Calculations on Ga5P4As [R3m] with HSE06 hybrid DFT yield a calculated electronic band gap of 2.1 eV. Measurements on GaP0.8As0.2 (alloy, F-43m) find a band gap of 2.06 eV (polycrystal, indirect, photovoltaic and luminescence).